Computed values

HSE06 on r2SCAN geometries predicts that an In atom (with a share of the trapped electrons; neighbours O at 2.11, 2.21, 2.23 and 2.24 Å; nearest metal In at 2.81 Å; 2.28 Å from the defect) at an O vacancy holding one H (charge -1; as H on metal; the missing O was bonded to 4 In; nearest metals In at 2.0 Å, In at 2.3 Å, In at 2.3 Å, In at 2.3 Å and In at 3.6 Å) in amorphous In-Ga oxide (In:Ga = 3:1) (remark: such values missed their lab check, which had only other elements; a learned potential made the glass; it may ionize in a larger cell; metals trap two of the electrons, and in HSE06 such forms are almost never as stable as charge +1; the sign means little, as η is near 1) has a quadrupole coupling C_Q of ¹¹⁵In of -326 MHz and a field-gradient asymmetry η of 0.87. HSE06 on r2SCAN geometries predicts that an In atom (bonded to 5 O and 1 H; to 6 O without the defect; 2.10 Å from the defect) at an O vacancy holding one H (charge -1; as H on metal; the missing O was bonded to 2 In and 2 Zn; nearest metals Zn at 1.8 Å, Zn at 1.9 Å, In at 2.1 Å, In at 2.6 Å and Zn at 3.7 Å) in amorphous indium gallium zinc oxide with an atomic ratio of In:Ga:Zn = 3:1:1 (remark: such values missed their lab check, which had only other elements; a learned potential made the glass; it may ionize in a larger cell; metals trap two of the electrons, and in HSE06 such forms are almost never as stable as charge +1) has a quadrupole coupling C_Q of ¹¹⁵In of -192 MHz. HSE06 on r2SCAN geometries gives an In atom (bonded to 6 O at 2.10 to 2.30 Å) in In-Ga-O in the amorphous phase (In:Ga at. ratio 2:1) (defect-free, quenched sample 6) (remark: such values missed their lab check, which had only other elements; a learned potential made the glass) a quadrupole coupling C_Q of ¹¹⁵In of 187 MHz. HSE06 on r2SCAN geometries gives an In atom (bonded to 4 O; to 5 O without the defect; 2.25 Å from the defect) at an O vacancy (charge +2; the missing O was bonded to 4 In; nearest metals In at 2.0 Å, In at 2.3 Å, In at 2.3 Å, In at 2.4 Å and Ga at 3.8 Å) in amorphous indium gallium zinc oxide with an atomic ratio of In:Ga:Zn = 2:3:1 (remark: such values missed their lab check, which had only other elements; a learned potential made the glass; includes a lasting rearrangement of the glass) a quadrupole coupling C_Q of ¹¹⁵In of -279 MHz. LAK on r2SCAN geometries gives an In atom (bonded to 5 O; to 6 O without the defect; 2.44 Å from the defect) at an O vacancy holding two H (charge 0; as two H on metals; the missing O was bonded to 3 In and 1 Zn; nearest metals In at 2.0 Å, In at 2.1 Å, In at 2.4 Å, Zn at 2.7 Å and In at 3.3 Å) in In-Zn-O in the amorphous phase (In:Zn at. ratio 2:1) (remark: such values missed their lab check, which had only other elements; a learned potential made the glass) a quadrupole coupling C_Q of ¹¹⁵In of 248 MHz. DFT (r2SCAN) gives an In atom (bonded to 5 O; 2.63 Å from the defect) at two interstitial H from a split H2 (charge 0; as one H on metal and a hydroxyl; the metals nearest to either H are In at 1.8 Å, Zn at 2.3 Å, In at 2.6 Å, In at 2.8 Å and In at 3.2 Å) in In-Zn-O in the amorphous phase (In:Zn at. ratio 5:1) (remark: such values missed their lab check, which had only other elements; a learned potential made the glass) a quadrupole coupling C_Q of ¹¹⁵In of 214 MHz and a field-gradient asymmetry η of 0.24. DFT (r2SCAN) gives an In atom (with a share of the trapped electrons; neighbours O at 2.15, 2.17 and 2.23 Å; nearest metal In at 2.86 Å; 3.82 Å from the defect) at interstitial H (charge -1; as a hydroxyl; nearest metals Ga at 2.5 Å, Ga at 2.6 Å, Ga at 2.8 Å, Ga at 3.0 Å and Ga at 3.2 Å) in In-Ga-O in the amorphous phase (In:Ga at. ratio 1:5) (remark: such values missed their lab check, which had only other elements; a learned potential made the glass; metals trap two of the electrons, and in HSE06 such forms are almost never as stable as charge +1; includes a lasting rearrangement of the glass) a quadrupole coupling C_Q of ¹¹⁵In of -291 MHz and a field-gradient asymmetry η of 0.85. DFT (r2SCAN) predicts that an In atom (bonded to 5 O; 3.93 Å from the defect) at an O vacancy with one H 3.2 Å away (charge -1; as H on metal; the missing O was bonded to 3 In and 1 Ga; the metals nearest to the vacant site are Zn at 1.4 Å, In at 1.8 Å, In at 2.3 Å, Ga at 3.0 Å and Ga at 3.5 Å) in low-density non-crystalline InGaZnO₄ (mass density 5.53 g/cm³) (remark: such values missed their lab check, which had only other elements; a learned potential made the glass; metals trap two of the electrons, and in HSE06 such forms are almost never as stable as charge +1; includes a lasting rearrangement of the glass) has a quadrupole coupling C_Q of ¹¹⁵In of 141 MHz and a field-gradient asymmetry η of 0.85. DFT (r2SCAN) predicts that an In atom (bonded to 6 O at 2.15 to 2.38 Å) (the higher in coupling of 2 such) in am-In₂O₃ (defect-free, quenched sample 5) (remark: such values missed their lab check, which had only other elements; a learned potential made the glass) has a quadrupole coupling C_Q of ¹¹⁵In of 162 MHz and a field-gradient asymmetry η of 0.85. HSE06 on r2SCAN geometries predicts that an In atom (bonded to 6 O; 3.54 Å from the defect) at an O vacancy holding one H (charge +1; as H on metal; the missing O was bonded to 2 In and 1 Ga; nearest metals Ga at 1.7 Å, In at 2.4 Å, In at 2.6 Å, In at 3.3 Å and In at 3.6 Å) in amorphous In-Ga-Zn oxide (In:Ga:Zn = 4:1:1) (remark: such values missed their lab check, which had only other elements; a learned potential made the glass) has a quadrupole coupling C_Q of ¹¹⁵In of 95 MHz. HSE06 on r2SCAN geometries predicts that an In atom (bonded to 5 O; 2.85 Å from the defect) at interstitial H (charge -1; as a hydroxyl; nearest metals Zn at 2.6 Å, In at 2.6 Å, In at 2.9 Å, In at 2.9 Å and In at 3.0 Å) in amorphous indium gallium zinc oxide with an atomic ratio of In:Ga:Zn = 2:1:2 (remark: such values missed their lab check, which had only other elements; a learned potential made the glass; it may ionize in a larger cell; metals trap two of the electrons, and in HSE06 such forms are almost never as stable as charge +1) has a quadrupole coupling C_Q of ¹¹⁵In of 197 MHz. HSE06 on r2SCAN geometries predicts that an In atom (with a share of the trapped electrons; neighbours O at 2.11, 2.31, 2.34 and 2.34 Å; nearest metal Zn at 2.61 Å; 2.2 Å from the defect) at an O vacancy holding one H (charge -1; as H on metal; the missing O was bonded to 1 In and 3 Zn; nearest metals Zn at 1.9 Å, Zn at 2.1 Å, Zn at 2.1 Å, In at 2.2 Å and Zn at 3.1 Å) in In-Zn-O in the amorphous phase (In:Zn at. ratio 1:3) (remark: such values missed their lab check, which had only other elements; a learned potential made the glass; it may ionize in a larger cell; metals trap two of the electrons, and in HSE06 such forms are almost never as stable as charge +1) has a quadrupole coupling C_Q of ¹¹⁵In of -268 MHz and a field-gradient asymmetry η of 0.34.